Simulation summary

- H-passivated Si(100)-2×1 with each dimer atom bonded to one H, reaction Si-H* + GeCl4 → Si-GeCl3* + HCl, supercell area of 1.18 nm²: r²SCAN+rVV10 (remark: this method missed its lab check on barriers; other bonds change too) energy barrier with respect to the adsorbed state 1.64 eV, energy of the transition state with respect to the separated reactants 1.32 eV
- strained Si0.5Ge0.5(001)-(2×1):H, lattice-matched in plane to Si (−2.0%), with the reaction site excluded from the H coverage, reaction Cl* + H* → HCl(g) (recombinative desorption) at the two atoms of one dimer (Si-Cl and Ge-H), surface supercell of 2.36 nm²: HSE06-D3(BJ)//r²SCAN+rVV10 with a ωB97M-V cluster correction (remark: r2SCAN+rVV10 missed its lab check on barriers; no saddle was found; one random arrangement of the alloy) E_a 2.68 eV
- (101) surface of α-cristobalite SiO2 with a single-silanol density of 4.9 nm⁻², etch step (*O)3Si(OH) + H2O(g) → (*O)2Si(OH)2 + *OH (H2O breaking the Si-O back bond, with a neighbouring group of the surface as the proton's relay), in-plane cell area of 1.63 nm²: HSE06-D3(BJ)//r²SCAN+rVV10 with a ωB97M-V cluster correction (remark: r2SCAN+rVV10 missed its lab check on barriers; a higher saddle may lie on the way; a lower path may exist) reaction barrier measured from the adsorbed initial state 2.54 eV, energy of the transition state with respect to the infinitely separated reactants 1.84 eV, reverse barrier height 1.24 eV
- OH/NH-covered β-Si3N4(0001), with 6.0 OH nm⁻² and 6.0 NH nm⁻², reaction Ru(chd)(CO)3 → Ru(chd)(CO)2* + CO (Ru(chd)(CO)3 = tricarbonyl(1,3-cyclohexadiene)ruthenium), supercell area of 1.50 nm²: r²SCAN+rVV10 (remark: this method missed its lab check on barriers; the slab has a lower form) energy barrier with respect to the adsorbed state 1.54 eV, energy of the transition state with respect to the separated reactants 0.85 eV
- bare W(110), reaction Ru(cymene)(chd) → RuC16H20* + H* + H* (in which further bonds part too; Ru(cymene)(chd) = (1,3-cyclohexadiene)(p-cymene)ruthenium), 1.13 nm² cell: RPBE//r²SCAN+rVV10 (remark: r2SCAN+rVV10 missed its lab check on barriers; crowded by its periodic images; from a constrained structure, not a true saddle; the adsorbed molecule has a nearly broken bond) energy barrier with respect to the adsorbed state 0.45 eV
- amorphous HfO2 with 6.7 OH/nm², reaction C3H9OSi* + H* → C3H10OSi at a full inhibitor layer of (diethylamino)trimethylsilane (bound by SiMe3(NEt2) + H* → SiC3H9* + C4H11N; 2.5 per nm²), supercell area of 1.19 nm²: optB88-vdW//r²SCAN+rVV10 (remark: r2SCAN+rVV10 missed its lab check on layers' densities and losses; one patch of a glass that a learned potential made) E_a 1.19 eV, energy change of reaction, with the products still adsorbed 1.02 eV, energy of reaction to the separated products 2.05 eV, ΔE_des (gaseous product) 1.04 eV
- adsorbate-free Si(001)-2×1 with one P atom on the nearest crystallographically similar top site not bonded to the site, reaction Si2H6(g) → Si2H5* + H* (dissociative adsorption) at the two atoms of one dimer (bare Si and bare Si), surface supercell of 2.36 nm²: RPBE//r²SCAN+rVV10 (remark: r2SCAN+rVV10 missed its lab check on barriers) activation energy with respect to the adsorbed reactant 0.20 eV, E_TS − E(separated reactants) 0.32 eV, activation energy of the reverse reaction 2.01 eV, overall kinetic barrier (largest cumulative energy climb between any state and a later one) 0.32 eV
- clean molybdenum (110) surface, reaction RuCp2 → C10H9Ru* + H* (by C-H scission; RuCp2 = bis(cyclopentadienyl)ruthenium), supercell area of 1.12 nm²: r²SCAN+rVV10 (remark: this method missed its lab check on barriers; crowded by its periodic images; the adsorbed molecule has a nearly broken bond) energy barrier with respect to the adsorbed state 0.57 eV
- otherwise H-passivated 4H-SiC(0001) surface with bilayer-high steps, reaction SiHCl3(g) → SiCl3* + H* (dissociative adsorption; SiCl3 goes to the C atom and H to the Si atom) at an atom of a step's edge and the lower terrace's nearest (bare C and bare Si), surface supercell of 2.62 nm²: RPBE//r²SCAN+rVV10 (remark: r2SCAN+rVV10 missed its lab check on barriers) activation energy with respect to the adsorbed reactant 0.51 eV, E_TS − E(separated reactants) 0.72 eV, activation energy of the reverse reaction 2.05 eV, overall kinetic barrier (largest cumulative energy climb between any state and a later one) 0.72 eV
- bare GaN(10-10) facet, reaction HfCl4 → HfCl3* + Cl* (dissociative adsorption), surface supercell of 0.99 nm²: r²SCAN+rVV10 (remark: this method missed its lab check on barriers) activation energy with respect to the adsorbed reactant 0.31 eV, E_TS − E(separated reactants) -3.65 eV, activation energy of the reverse reaction 0.02 eV
- clean Ge(100)-p(2×2) with buckled dimers, reaction SiCl4 → SiCl3* + Cl*, supercell area of 1.28 nm²: optB88-vdW//r²SCAN+rVV10 (remark: r2SCAN+rVV10 missed its lab check on barriers; a lower path may exist) energy barrier with respect to the adsorbed state 0.50 eV, energy of the transition state with respect to the separated reactants -0.03 eV